Q: What does HSE06 hybrid DFT give for substitutional Be on the Al site complexed with a N-site vacancy (Be(Al)–V(N)) in aluminum nitride (charge +1, spin 1/2, about Cs symmetry, nucleus: N with 4 Al at 1.83 to 1.93 Å, 3.13 Å from the atom with the most spin, mean of 2 alike)?
A: The local p-channel spin population (PAW-sphere projection) is 0.017 electrons.

Q: What does r2SCAN on r2SCAN+rVV10 geometries give for the reaction Si-CH3 + H2S → Si-SH + CH4 of one molecule with one Si-CH3 bond in methylated silica glass (SiCOH) with equal numbers of methyl groups and Si atoms (simulation cell Si22C22O33H66) (search over bonds of this kind, lowest result) (remark: the same calculation in r2SCAN+rVV10 missed its lab check on reaction energies; the glass is a bond-switching model)?
A: The overall reaction energy from the separated molecule and glass to the reacted glass and gaseous by-product (negative if exothermic) is -0.77 eV.